Simulation summary

Within r²SCAN, Ti on Ta's site in Ta2AlC [P63/mmc] is found to have a local magnetic moment on Ti of 0 Bohr magnetons, an Ω_rel of -1.4 Å3 and a minimum Ti-C distance of 2.13 Å.